Computed values

compound  symmetry  theory  remark  result  lab value
AlAs/Al0.5625Ga0.4375As on Al0.25Ga0.75As(001)  -  HSE06 + SOC  -  electron barrier from the first layer into the second 0.239 eV; hole barrier from the first layer into the second -0.259 eV; calculated first layer's gap 1.98 eV; calculated second layer's gap 1.96 eV  -
Fm-3m Co(111) on P-3m1 Ge2Sb2Te5(0001)  -  r²SCAN+rVV10  -  shortest distance across 2.63 Å; interface dipole 0.971 eV  -
G-phase Co16Si7Ta6  -  DFT-r2SCAN  the magnetic order is undecided  largest atomic moment 1.11 μB; magnetisation 0.00 T; size of the spin polarisation at Fermi level 0.00 %; lead of parallel spins over the best other order -9 meV per magnetic atom  -
a-SiO2/a-HfO2 (Ta oxide layer)  -  DFT-r2SCAN  a learned potential made the glass  threshold shift -0.119 V; added thickness 3.31 Å; energy per cation from its crystalline oxide 0.171 eV  -
Cmce Ta3I7(001) on I-4 Cu2ZnSnS4(001), fit 2  -  r²SCAN+rVV10 with HSE06 band edges  -  valence offset (film less substrate) -0.337 eV; conduction offset (film less substrate) -0.424 eV  -
tetragonal CuInSe2(110)/cubic CdS(110)  -  r²SCAN+rVV10 with HSE06 band edges  -  valence offset (film less substrate) 1.14 eV; conduction offset (film less substrate) -0.230 eV  the interface of CdS with CuInSe2: conduction band offset = 0.31 eV (in size, (001) face, CdS on decapped CuInSe2(001), photoemission); the interface of CdS with CuInSe2 (chalcopyrite): valence band offset = 0.8 eV (in size, single crystal, (011) face, 298 K, CdS deposited at room temperature, non-reactive interface, photoelectron spectroscopy)
orthorhombic In4Se3(010) deposited on cubic BaSnO3(100)  -  r²SCAN+rVV10  -  work of separation 0.620 J/m²; shortest distance across 2.24 Å; interface dipole 1.13 eV  -
I-42d CuGaSe2(101) on P21/c LaVO4(011)  -  r²SCAN+rVV10 with HSE06 band edges  -  valence offset (film less substrate) 3.47 eV; conduction offset (film less substrate) -0.280 eV  -
Fm-3m Al(110) on I41/a SrMoO4(001), fit 2  -  r²SCAN+rVV10  this method failed a lab check: work of separation  work of separation 0.926 J/m²  -
monolayer ZrS3 on Au(111)  -  r²SCAN+rVV10  -  unrelaxed work of separation 0.584 J/m²; spacing 2.84 Å; work function of the contact 5.21 eV; change of vacuum level on adding the sheet -0.418 eV  -
orthorhombic Ni4SiY  Cmmm, #65  DFT-r2SCAN  -  calculated band gap 0.00 eV  -
Ta(111)/MoSSe monolayer (S side down) contact  -  r²SCAN+rVV10 with HSE06 band edges  the sheet didn't stay whole; this method failed a lab check: a barrier's change between two contacts, against spectra  electron barrier 0.882 eV; hole barrier 1.06 eV  -
hexagonal AuSn(10-11) deposited on cubic ScPt(111)  -  r²SCAN+rVV10  -  work of separation 2.57 J/m²; shortest distance across 2.72 Å; contact potential 1.86 eV  -
interface between Nb3Mn and amorphous SiO2  -  r²SCAN with HSE06 band edges  a learned potential made the glass; doubtful  hole barrier 5.36 eV  -
R-3m MgAl2Se4(0001) on I41/a CaZnF4(112)  -  r²SCAN+rVV10 with HSE06 band edges  -  valence offset (film less substrate) 4.72 eV; conduction offset (film less substrate) -1.15 eV  -
antiperovskite Ti3AlN(110) deposited on cubic MgTe2(110)  -  r²SCAN+rVV10  this method failed a lab check: work of separation  work of separation 3.25 J/m²  -
hexagonal MgTe(11-20)/hexagonal ZnO(11-20)  -  r²SCAN+rVV10 with HSE06 band edges  -  valence offset (film less substrate) 1.58 eV; conduction offset (film less substrate) 2.17 eV  -
Pnma NaMgF3(010) on I-4 Cu2ZnSnS4(001), fit 4  -  r²SCAN+rVV10 with HSE06 band edges  -  valence offset (film less substrate) -4.65 eV; conduction offset (film less substrate) 3.63 eV  -
tetragonal NbAs(101) deposited on hexagonal InGaO3(10-10)  -  r²SCAN+rVV10  -  shortest distance across 1.95 Å; interface dipole 0.223 eV  -
I41md NbP(001) on Pmc21 InGaN2(010) [wurtzite (10-10)]  -  r²SCAN+rVV10 with HSE06 band edges  this method failed a lab check: a barrier's change between two metals on one substrate  electron barrier -0.103 eV; hole barrier 1.70 eV  -
rhombohedral Ba3Nb2O8(0001)/orthorhombic InS(101)  -  r²SCAN+rVV10 with HSE06 band edges  -  valence offset (film less substrate) -2.72 eV; conduction offset (film less substrate) 1.58 eV  -
monoclinic C4HfSc5  C2/m, #12  DFT-r2SCAN  -  energy of formation -0.68 eV per atom  -
ZrS3 on GaGeTe  -  r²SCAN+rVV10 with HSE06 band edges  -  electron barrier from the lower sheet into the upper -0.767 eV  -
trigonal PtSe2(0001) deposited on orthorhombic MoO3(100)  -  r²SCAN+rVV10  this method failed a lab check: work of separation  work of separation 0.239 J/m²  -